Simulation summary

InBi3S6 (R3m)
functional: r2SCAN+rVV10 and r2SCAN
maximum e_33 over all directions: 1.72 C m⁻²
largest longitudinal piezoelectric modulus d: 43.2 pC/N
largest shear piezoelectric modulus d: 84.2 pC/N
magnitude of the hydrostatic piezoelectric strain constant: 3.6 pC/N
highest longitudinal piezoelectric coefficient g: 71.3 mV m/N
maximum thickness-mode electromechanical coupling coefficient k_t²: 7.2 %

CdI2-type hafnium disulfide
functional: r2SCAN+rVV10
average on-site harmonic force constant for hafnium: 190 N/m
average on-site harmonic force constant for sulfur: 140 N/m

MgTiO3 (magnesium titanate) (P-1), evaluated at temperature T = 600 K
functional: r2SCAN
frequency ω at which the normalized cumulative κ_L of 100 nm grains reaches 50%: 92 cm-1
frequency ω at which the normalized cumulative κ_L of 100 nm grains reaches 90%: 332 cm-1

Sc2Se3 (scandium(III) selenide) (C2/m)
functional: r2SCAN
wavenumber of the highest-lying longitudinal polar phonon: 312 cm-1

CoAuS2 (R-3m), electrons
functional: HSE06+SOC
absolute Seebeck coefficient S(T = 300 K) at doping level N = 1e+18 cm⁻³: -587 uV/K
absolute Seebeck coefficient S(T = 300 K) at doping level N = 1e+19 cm⁻³: -390 uV/K
absolute Seebeck coefficient S(T = 300 K) at doping level N = 1e+20 cm⁻³: -200 uV/K
absolute Seebeck coefficient S(T = 300 K) at doping level N = 1e+21 cm⁻³: -77 uV/K

FeThAsN (P4/nmm), evaluated at temperature T = 300 K
functional: r2SCAN
median heat-carrier speed in the most thermally conductive direction: 1.8 km/s
median relaxation time τ of the heat carriers in the direction of maximum thermal conductivity: 24 ps

Y2SrSi3O10 (P-1)
functional: r2SCAN
F_vib including zero-point energy at 50 K: 83 meV/atom
F_vib including zero-point energy at 100 K: 82 meV/atom
F_vib including zero-point energy at 200 K: 74 meV/atom
F_vib including zero-point energy at 298 K: 59 meV/atom
F_vib including zero-point energy at 600 K: -18 meV/atom
F_vib including zero-point energy at 1000 K: -174 meV/atom

TaAgCs2S4 (Fddd), evaluated at temperature T = 300 K
functional: r2SCAN+rVV10
cubic force at classical thermal amplitudes (% of harmonic): 20
4ph percentage of the scattering rate of heat-carrying modes: 25
coherences' conductivity κ_C as a percentage of total lattice thermal conductivity: 23